Computed values

## CdSb in Pbca
r²SCAN+rVV10 results
density ρ: 6.74 g cm⁻³
decomposition energy (negative if stable): -40 meV atom⁻¹
E<sub>coh</sub>: 2.14 eV/atom
observed: density 6.66 g/cm³

## Na<sub>2</sub>GeIrO<sub>6</sub> in #146
r²SCAN results
net spin moment: 0.00 μB per atom

## Al<sub>3</sub>Li<sub>7</sub>SiAs in #160
PBE results
net spin moment: 0.00 μB per atom

## Tl2SrV4O12 in P4/mmm
r²SCAN+rVV10 results
net spin moment: 0.00 μB per atom

## MgCoAl2 in Cmcm
PBE results
net spin moment: 0.00 μB per atom

## CoF<sub>2</sub>·2H<sub>2</sub>O in #44
PBEsol results
bandwidth W of the frontier d states: 2.21 eV
largest transfer integral within the frontier d-band manifold: 0.331 eV
frontier d-level spread: 1.07 eV

## CuCs<sub>2</sub>F<sub>6</sub> in #139
r²SCAN results
formation enthalpy: -2.22 eV/atom

## Th<sub>2</sub>MnN<sub>4</sub> in #139
r²SCAN results
net spin moment: 0.00 μB per atom

## CrW<sub>2</sub>B<sub>6</sub> in #191
r²SCAN results
maximum atomic magnetic moment μ<sub>max</sub>: 2.31 Bohr magnetons
saturation magnetisation μ_0M_s: 0.00 T
Fermi-level spin polarization magnitude: 0.0 %
lowest energy among non-FM spin configurations, referenced to FM: -8 meV per magnetic atom

## ScMnO<sub>3</sub> in #14
PBE results
theoretical E<sub>g</sub> (direct): 0.84 eV

## ordered Cs<sub>0.5</sub>Na<sub>0.5</sub>H in #15
r²SCAN results
density ρ: 2.67 g cm⁻³
E<sub>coh</sub>: 1.85 eV/atom

## CrSrSb in #129
r²SCAN+rVV10 results
density ρ: 5.32 g cm⁻³
decomposition energy (negative if stable): 79 meV atom⁻¹
E<sub>coh</sub>: 3.52 eV/atom

## PtTl<sub>2</sub>As<sub>2</sub>S<sub>6</sub> in #147
rev-vdW-DF2 results
theoretical E<sub>g</sub>: 0.70 eV

## rhombohedral perovskite AlBiO<sub>3</sub>
HSE06 results
theoretical E<sub>g</sub> (direct): 4.11 eV

## TaTiLa<sub>2</sub>N<sub>5</sub> in #99
r²SCAN results
cell volume per atom: 14.2 Å³ per atom

## AlCuLi<sub>4</sub>Se<sub>4</sub> in #121
r²SCANh results
cell volume per atom: 19.2 Å³ per atom